Calculated properties

We ran DFT-r2SCAN on Au₇Mg₁₂Ca₂ in #174 and found that its first-neighbor distance r(Mg–Au) is 2.67 angstrom and its first-neighbor distance r(Ca–Au) is 3.29 angstrom. We ran DFT-r2SCAN on CuPt₈Ni₂ in #12 and found that its first-neighbor distance r(Ni–Pt) is 2.62 angstrom and its first-neighbor distance r(Pt–Cu) is 2.68 angstrom. When SnFe₄Zr in #216 is calculated with DFT-r2SCAN, the dNN(Fe–Fe) is 2.48 angstrom, the first-neighbor distance r(Zr–Fe) is 2.94 angstrom and the first-neighbor distance r(Fe–Sn) is 2.95 angstrom. When Rh₄CoGe₂ in #166 is calculated with DFT-r2SCAN, the first-neighbor distance r(Rh–Ge) is 2.48 angstrom and the first-neighbor distance r(Co–Rh) is 2.53 angstrom. We ran DFT-r2SCAN on TaBaS₃ in #221 and found that its first-neighbor distance r(Ta–S) is 2.43 angstrom and its first-neighbor distance r(Ba–S) is 3.44 angstrom. We ran DFT-r2SCAN on Sr₂C₂O₆Cl in #12 and found that its first-neighbor distance r(C–O) is 1.27 angstrom, its first-neighbor distance r(Sr–O) is 2.54 angstrom and its first-neighbor distance r(C–Cl) is 3.03 angstrom. When Tc₂NiTlO₈ in #12 is calculated with r²SCAN+U, the first-neighbor distance r(Tc–O) is 1.72 angstrom, the first-neighbor distance r(Ni–O) is 2.00 angstrom and the first-neighbor distance r(Tl–O) is 2.87 angstrom. We ran r²SCAN+rVV10 on Tl₄Br₃Cl in #13 and found that its first-neighbor distance r(Tl–Cl) is 3.20 angstrom and its first-neighbor distance r(Tl–Br) is 3.26 angstrom. We ran DFT-r2SCAN on CsBF4 in Pnma and found that its first-neighbor distance r(B–F) is 1.40 angstrom and its first-neighbor distance r(Cs–F) is 3.07 angstrom. We ran r²SCAN+U on AuNiRb₂O₄ in #8 and found that its first-neighbor distance r(Ni–O) is 1.79 angstrom, its first-neighbor distance r(Au–O) is 1.99 angstrom and its first-neighbor distance r(Rb–O) is 2.78 angstrom. We ran r²SCAN+rVV10 on ZrLiKSe₃ in #11 and found that its first-neighbor distance r(Li–Se) is 2.48 angstrom, its first-neighbor distance r(Zr–Se) is 2.60 angstrom and its first-neighbor distance r(K–Se) is 3.28 angstrom. When PuBi₂Na₃Te₆ in #12 is calculated with r²SCAN+rVV10, the first-neighbor distance r(Bi–Te) is 3.14 angstrom, the first-neighbor distance r(Pu–Te) is 3.15 angstrom and the first-neighbor distance r(Na–Te) is 3.20 angstrom. When Ti₃Hf in #63 is calculated with DFT-r2SCAN, the dNN(Ti–Ti) is 2.93 angstrom and the first-neighbor distance r(Hf–Ti) is 2.95 angstrom. We ran r²SCAN+rVV10 on La6BiSe5 in C2/m and found that its first-neighbor distance r(La–Se) is 2.99 angstrom and its first-neighbor distance r(La–Bi) is 3.19 angstrom. When RhRuCaSi₂ in #119 is calculated with DFT-r2SCAN, the first-neighbor distance r(Rh–Si) is 2.37 angstrom, the first-neighbor distance r(Ru–Si) is 2.37 angstrom and the first-neighbor distance r(Ca–Si) is 3.20 angstrom. When AgInSn in P1 is calculated with DFT-r2SCAN, the dNN(Ag–Ag) is 2.81 angstrom, the first-neighbor distance r(Ag–In) is 2.82 angstrom and the first-neighbor distance r(Ag–Sn) is 2.86 angstrom. We ran DFT-r2SCAN on AuYOS in #17 and found that its first-neighbor distance r(Y–O) is 2.25 angstrom and its first-neighbor distance r(Au–S) is 2.30 angstrom. When Cr₂NdCsO₈ in #13 is calculated with DFT-r2SCAN, the first-neighbor distance r(Cr–O) is 1.60 angstrom, the first-neighbor distance r(Nd–O) is 2.38 angstrom and the first-neighbor distance r(Cs–O) is 3.16 angstrom. We ran DFT-r2SCAN on CaSF in #64 and found that its dNN(S–S) is 2.10 angstrom and its first-neighbor distance r(Ca–F) is 2.34 angstrom. We ran r²SCAN+rVV10 on Tb₂TeS₂ in #71 and found that its first-neighbor distance r(Tb–S) is 2.72 angstrom and its first-neighbor distance r(Tb–Te) is 3.06 angstrom. When PuAgTlBr₆ in #163 is calculated with r²SCAN+rVV10, the first-neighbor distance r(Pu–Br) is 2.77 angstrom, the first-neighbor distance r(Ag–Br) is 2.86 angstrom and the first-neighbor distance r(Tl–Br) is 3.21 angstrom. We ran r²SCAN+rVV10 on C₁₁H₁₃N₅O₄ in #4 and found that its first-neighbor distance r(H–O) is 1.00 angstrom, its first-neighbor distance r(H–N) is 1.02 angstrom, its first-neighbor distance r(C–H) is 1.08 angstrom, its first-neighbor distance r(C–N) is 1.31 angstrom and its first-neighbor distance r(C–O) is 1.40 angstrom. We ran DFT-r2SCAN on Ag₅Li₃F₈ in #166 and found that its first-neighbor distance r(Li–F) is 2.04 angstrom and its first-neighbor distance r(Ag–F) is 2.33 angstrom. When Ga₄AgCu₃Y₂ in #115 is calculated with DFT-r2SCAN, the first-neighbor distance r(Cu–Ga) is 2.35 angstrom, the first-neighbor distance r(Ag–Ga) is 2.53 angstrom and the first-neighbor distance r(Y–Ga) is 3.14 angstrom.